At the r²SCAN level, Zn$_3$V$_4$Sc$_2$C$_3$ [C2/c, No. 15] shows a mean Bader charge on scandium atoms of 1.62 e, a mean Bader charge on vanadium atoms of 1.17 e, a mean Bader charge on zinc atoms of -0.78 e and a mean Bader charge on carbon atoms of -1.86 e.
At the r2SCAN+U level, FeTi$_3$Sb$_2$P$_6$O$_{24}$ [R3, No. 146] shows a mean Bader charge on iron atoms of 1.54 e, a mean Bader charge on titanium atoms of 2.29 e, a mean Bader charge on antimony atoms of 2.08 e, a mean Bader charge on phosphorus atoms of 3.89 e and a mean Bader charge on oxygen atoms of -1.50 e.
According to r²SCAN, GaZrMg$_2$ [P4/mmm, No. 123] has a mean Bader charge on zirconium atoms of 0.07 e and a mean Bader charge on gallium atoms of -2.23 e.
At the r²SCAN level, Ga$_2$ZnRh$_4$Cr [P4/mmm, No. 123] shows a mean Bader charge on chromium atoms of 1.00 e, a mean Bader charge on rhodium atoms of -0.66 e, a mean Bader charge on zinc atoms of 0.50 e and a mean Bader charge on gallium atoms of 0.58 e.
According to r²SCAN, GaPSeS$_3$ [P1, No. 1] has a mean Bader charge on gallium atoms of 1.24 e, a mean Bader charge on phosphorus atoms of 1.28 e, a mean Bader charge on selenium atoms of -0.38 e and a mean Bader charge on sulfur atoms of -0.71 e.
At the r2SCAN+rVV10 level, KCs$_2$P [P6$_3$/mmc, No. 194] shows a mean Bader charge on cesium atoms of 0.61 e, a mean Bader charge on potassium atoms of 0.71 e and a mean Bader charge on phosphorus atoms of -1.93 e.
At the r²SCAN level, RhCoTi$_2$ [Fm$\bar{3}$m, No. 225] shows a mean Bader charge on titanium atoms of 1.40 e, a mean Bader charge on cobalt atoms of -0.89 e and a mean Bader charge on rhodium atoms of -1.91 e.
According to r2SCAN+U, Pu$_2$InCsCl$_8$ [P2/m, No. 10] has a mean Bader charge on cesium atoms of 0.88 e, a mean Bader charge on indium atoms of 0.84 e, a mean Bader charge on plutonium atoms of 2.07 e and a mean Bader charge on chlorine atoms of -0.73 e.
At the r2SCAN+U level, MnEu$_3$O$_6$ [R$\bar{3}$, No. 148] shows a mean Bader charge on europium atoms of 1.92 e, a mean Bader charge on manganese atoms of 1.99 e and a mean Bader charge on oxygen atoms of -1.29 e.
At the r2SCAN+rVV10 level, UK$_3$Rb$_2$S$_6$ [C2/m, No. 12] shows a mean Bader charge on rubidium atoms of 0.80 e, a mean Bader charge on potassium atoms of 0.82 e, a mean Bader charge on uranium atoms of 2.22 e and a mean Bader charge on sulfur atoms of -1.04 e.
According to r2SCAN+U+rVV10, Ag3Fe2Br8 [C2/m] has a mean Bader charge on silver atoms of 0.57 e, a mean Bader charge on iron atoms of 1.26 e and a mean Bader charge on bromine atoms of -0.53 e.
At the r²SCAN level, Mn$_2$Zr [R$\bar{3}$m, No. 166] shows a mean Bader charge on zirconium atoms of 1.15 e and a mean Bader charge on manganese atoms of -0.57 e.